Ge_Si at a 90° Si-core Shockley partial on the (0001) basal plane of silicon carbide (SiC) in P6<sub>3</sub>mc (4H polytype, Burgers vector 1/3⟨1-100⟩, line along ⟨11-20⟩, glide plane (0001), core structure: glide set, with the double-period reconstruction, one defect per 12.3 Å of line) was studied in r2SCAN (remark: this method missed its lab check in Si), where its defect–dislocation binding energy for q = 0, positive for attraction equals 0.28 eV. Be_Ga at the Ga core of the perfect 60° dislocation in gallium(III) arsenide (GaAs) in F-43m (Burgers vector 1/2⟨110⟩, line along ⟨110⟩, glide plane (111), core structure: glide set, with a 5/7 ring and a single period, one defect per 16.0 Å of line) was studied in r2SCAN (remark: this method missed its lab check in Si; includes the potential of a charged line, which depends on the cell), where its defect–dislocation binding energy for q = -1, positive for attraction equals 0.27 eV. Within dielectric-dependent r2SCAN hybrid on r2SCAN geometries, Hf on Si's site at the 90° Shockley partial in Si in Fd-3m (Burgers vector 1/6⟨112⟩, line along ⟨110⟩, glide plane (111), core structure: glide set, with the single-period reconstruction, one defect per 15.4 Å of line) (remark: the same calculation in r2SCAN missed its lab check) is found to have a defect–dislocation binding energy for q = 0, positive for attraction of 1.73 eV. S in an interstitial site at the mixed dislocation with b = (1/2)⟨111⟩ and a 71° angle between line and Burgers vector in tantalum metal (Ta) in Im-3m (b = 1/2⟨111⟩, line direction ⟨111⟩, slip plane (110), defect spacing of 8.5 Å along the line) was studied in r2SCAN on PBEsol geometries (remark: this method missed its lab check), where its E<sub>b</sub> to the dislocation, positive if attractive equals 1.44 eV.